Calculated properties

- magnesium gallium nitride (Mg₆Ga₂N) (space group Fm3̄m): r²SCAN+D4 near-Fermi-level density of states (DOS, window half-width ≈ 0.2 eV) 0.407 states/eV per atom
- In7Al (space group Fm-3m): PET-MAD-S 1.6 (machine-learned potential) cell volume per atom 24.8 Å3/atom
- barium orthostannate (Ba₂SnO₄) (space group Pbam): r2SCAN meta-GGA density 6.437 g/cc, average nearest-neighbor distance ⟨d_NN⟩ 2.251 Å, lattice parameter along the a axis 6.468 Å, unit cell dimension b 10.58 Å, cell length c 3.449 Å, mean bond length between the Ba site and its 7 nearest neighbours 2.734 Å [experimental value: Ba2SnO4 (I4/mmm): density = 6.4 g/cm³ (nanostructure, experimental, nanocrystalline powder, hydrostatic in toluene)]
- SrCaMg4Ga2Sn2 (space group Amm2): DFT-LDA near-Fermi-level density of states (DOS, window half-width ≈ 0.2 eV) 0.296 states/eV per atom
- Mg2Sn2Se3Te (space group Cm): r2SCAN meta-GGA mean bond length between the Sn site and its 6 nearest neighbours 3.026 Å
- BaPd₂Ag₄ intermetallic (space group I4/mmm): PET-OMAD-S (machine-learned potential) C44 26.30 GPa, Voigt-Reuss-Hill Poisson ratio ν_VRH 0.369
- Hg₃SSeTe (space group Cm): r2SCAN meta-GGA (remark: without LO-TO splitting) highest phonon wavenumber at q = 0 (without LO–TO splitting) 241 cm^-1
- potassium silver antimonide (K₃Ag₃Sb₂) (space group R3̄m): HSE06 hybrid DFT theoretical direct gap E_g,dir 1.758 eV
- MoKCs₂BrF₅ (space group I4mm): DFT (PBEsol) wavenumber of the lowest-lying optical phonon at the Brillouin zone centre (negative if imaginary) 50.62 cm^-1
- hafnium niobium vanadium carbide (HfNb₂VC₄) (space group P4/mmm): DFT (PBEsol) ΔE_f -0.63 eV per atom
- Al₃GaSb₂As₂ (space group Pmm2): DFT (PBEsol) ΔE_f -0.23 eV per atom
- Zr₂TiCo₆Sn₃ intermetallic (space group Immm): PET-OMat-S (machine-learned potential) shear sound speed (polycrystalline) 3.107 km s⁻¹, Θ_D (elastic) 416.0 K
- AlInCaCl₄F₂ (space group C2): WC hole conductivity effective mass (directional harmonic mean) 2.743 m0
- platinum palladium silicide (PtPdSi₄) (space group P4/mmm): DFT-LDA (remark: without LO-TO splitting) highest phonon wavenumber at q = 0 (without LO–TO splitting) 388 cm^-1
- Mo₂NbIr intermetallic (space group P4₂/mmc): DFT (PBEsol) (remark: without LO-TO splitting) highest phonon wavenumber at q = 0 (without LO–TO splitting) 339 cm^-1
- Mn₂CoZn intermetallic (space group P4mm), +1.5% biaxial strain in the (100) plane: r2SCAN meta-GGA near-Fermi-level density of states (DOS, window half-width ≈ 0.2 eV) 0.717 states/eV per atom, mean magnitude of the group velocity on the Fermi surface 2.757 10⁵ m/s, spin polarization ratio near the Fermi energy -48.35 %, highest spin moment of any atom 4.005 μ_B, strain energy 2.451 meV atom⁻¹, ⟨σ_∥⟩ (tension positive) 1.868 GPa